Computed values

DFT (r2SCAN) gives Pu2ZnGa3 (P6/mmm) a width of the hyperbolic range of photon energy of 0.00 eV, a chroma C* of 2, a lightness L* of 75, a redness a* of 1, a yellowness b* of -2 and a least plasma energy over polarisations of 2.51 eV. r2SCAN+rVV10 predicts that Nb2Se (C2/m) has a width of the hyperbolic range of photon energy of 0.00 eV, a chroma C* of 3, a lightness L* of 77, a redness a* of 0.00, a yellowness b* of 3 and a least plasma energy over polarisations of 2.16 eV. DFT (r2SCAN) gives hexagonal MgGa2 (P6/mmm, #191) a width of the hyperbolic range of photon energy of 0.00 eV, a chroma C* of 3, a lightness L* of 95, a redness a* of 1, a yellowness b* of 3 and a least plasma energy over polarisations of 9.62 eV. DFT (r2SCAN) gives cubic Y2AuAl (Fm-3m, #225) a width of the hyperbolic range of photon energy of 0.00 eV, a chroma C* of 2, a lightness L* of 73.7, a redness a* of -2, a yellowness b* of 0.0 and a least plasma energy over polarisations of 4.11 eV. DFT (r2SCAN) gives tetragonal ZrSnTe (P4/nmm, #129) a width of the hyperbolic range of photon energy of 0.40 eV, a chroma C* of 1, a lightness L* of 75, a redness a* of 1, a yellowness b* of 0.0 and a least plasma energy over polarisations of 0.81 eV. r2SCAN+rVV10 gives In4Bi3As (Pm-3m) a width of the hyperbolic range of photon energy of 0.00 eV, a chroma C* of 1, a lightness L* of 92, a redness a* of -1, a yellowness b* of 0.0 and a least plasma energy over polarisations of 7.09 eV. r2SCAN+rVV10 gives monoclinic MgP2 (C2/m, #12) a width of the hyperbolic range of photon energy of 1.51 eV, a chroma C* of 9, a lightness L* of 62.6, a redness a* of 0.00, a yellowness b* of 9 and a least plasma energy over polarisations of 0.67 eV. r2SCAN+rVV10 gives Dy3Pd2In3 (P-62m) a width of the hyperbolic range of photon energy of 0.00 eV, a chroma C* of 6, a lightness L* of 76.9, a redness a* of 3, a yellowness b* of 5 and a least plasma energy over polarisations of 2.97 eV. DFT (r2SCAN) predicts that Li2Cu2Si (R-3m) has a width of the hyperbolic range of photon energy of 0.00 eV, a chroma C* of 14, a lightness L* of 72, a redness a* of 11, a yellowness b* of 9 and a least plasma energy over polarisations of 4.73 eV. DFT (r2SCAN) predicts that tetragonal PrPd2Au4 (I4/mmm, #139) has a width of the hyperbolic range of photon energy of 0.00 eV, a chroma C* of 4, a lightness L* of 78, a redness a* of 3, a yellowness b* of 2 and a least plasma energy over polarisations of 3.42 eV. DFT (r2SCAN) gives Cu2HgGeTe4 (I-4) a width of the hyperbolic range of photon energy of 0.00 eV, a chroma C* of 7, a lightness L* of 67.9, a redness a* of -3, a yellowness b* of 6 and a share of sunlight that a flat surface absorbs of 63 %. DFT (r2SCAN) predicts that hexagonal CoRu7 (P-6m2, #187) has a width of the hyperbolic range of photon energy of 0.00 eV, a chroma C* of 1, a lightness L* of 87.9, a redness a* of -1, a yellowness b* of -1 and a least plasma energy over polarisations of 4.59 eV.